Computed values

Formula  System  Functional  Remark  Apparent activation energy relative to the separated reactants [eV]  Activation energy from the adsorbed state [eV]  ΔE$_{TS}$, inhibited minus uninhibited surface, each at its best site [eV]
hydroxylated monoclinic HfO2(-111), with 2.3 terminal OH and 2.3 bridging OH per nm²  reaction Ru(tmm)(CO)3 → RuC7H6O3* (in which the surface's O-H bond parts; Ru(tmm)(CO)3 = tricarbonyl(trimethylenemethane)ruthenium) at a full inhibitor layer of (dimethylamino)trimethylsilane (bound by SiMe3(NMe2) + H* → SiC3H9* + C2H7N; 3.1 per nm²), 1.31 nm² cell  ωB97M-V//r2SCAN+rVV10  not checked against measurements; a higher saddle may lie on the way  3.09  3.57  3.18